Calculations on the (101) surface of ZrO2 in P42/nmc (5.9 Å film) with PBE yield an ionization potential (IP) of 6.60 eV.
Calculations on an ordered AlAs0.5Sb0.5(11-20) slab in R3m (film 8.5 angstroms in thickness) with PBE0@PBE yield a computed min. direct gap of 2.572 eV.
Calculations on an ordered NiGe0.5Si0.5(010) slab in Pmc21 (film 5.8 angstroms in thickness) with PET-OMat-S (machine-learned potential) yield a surface energy per unit area of 1.78 J m⁻².
Calculations on a neutral native molybdenum interstitial (Mo_i) in W3MoS2Se6 in Cm (supercell size: 24 atoms) with rev-vdW-DF2 yield a largest displacement magnitude among host-lattice atoms of 1.038 Å.
With PBE, we obtain for BaSrRu2O6 in Imm2 a DOS near EF (about ±0.4 eV) of 0.493 states/eV per atom, a spin polarization near the Fermi level of -24.64 % and a largest local magnetic moment (spin contribution) of 1.031 Bohr magnetons.
Calculations on a neutral vacancy on the nickel sublattice (V_Ni) (next to 1 Co, 4 Fe and 7 Pt) in Fe3CoPt5Ni3 in P2/m (supercell size: 24 atoms, reference: pure elements) with PBE yield a ΔEf of 1.51 eV.
With PET-OMat-S (machine-learned potential), we obtain for Se substituting for S in CsRbSCl6 in F-43m (1 in 4) an energy of substitution of -1.24 eV.
With LDA (VWN), we obtain for Lu3Pt3InSn2 in Amm2 a DOS near EF (about ±0.4 eV) of 0.430 states/eV per atom.
With r²SCAN, we obtain for a Cd2Hg3Se2Te3(010) slab in Cm (film 6.9 angstroms in thickness) a ⟨dNN⟩ of 2.682 Å, a film thickness (nucleus to nucleus) of 5.080 Å and a shortest interatomic contact of 2.593 Å.
With PW91, we obtain for A15 Mo3Ga a DOS near EF (about ±0.4 eV) of 0.447 states/eV per atom.
Calculations on a TiSiN2O(010) slab in Cc (film 5.8 angstroms in thickness) with LDA yield a CBM depth below vacuum of 3.62 eV.
Calculations on nitrogen-site selenium (Se_N) (next to 3 Si) in ordered Ge1.5Si1.5N4 in R3 (1 out of 16) with PBEsol yield a cell parameter a of 9.643 Å, a length of lattice vector c of 5.800 Å, a mean dopant–neighbour distance over the 3 closest atoms of 2.292 Å and a change in average atomic volume of 6.515 %.
With r²SCAN, we obtain for HfSi2C3 in Cmc21 (remark: doubtful) a ΔEf of -0.34 eV/atom.
Calculations on Ru2CoNi3Al6 in Cmmm with PBE yield a DOS near EF (about ±0.4 eV) of 0.418 states/eV per atom, a modulus of rigidity (Hill average) of 92.91 GPa, a Hill Young's modulus EH of 237.1 GPa, a Hill-averaged Poisson ratio of 0.276, a polycrystalline P-wave velocity of 6.738 km/s and a transverse acoustic velocity vT in polycrystalline form of 3.747 km/s.
With PET-MAD-S 1.6 (machine-learned potential), we obtain for Si3Ge in P-4m2 a modulus of rigidity (Hill average) of 52.24 GPa, a Hill Young's modulus EH of 129.5 GPa, a mixing energy relative to Si and Ge in the Fd-3m structure of 2.159 meV per atom, a Hill-averaged Poisson ratio of 0.240, a polycrystalline P-wave velocity of 6.975 km/s and a transverse acoustic velocity vT in polycrystalline form of 4.081 km/s.
Calculations on a beta-Ge3N4(0001) slab (film 4.6 angstroms in thickness) with HSE06 yield a computed electronic band gap of 1.43 eV.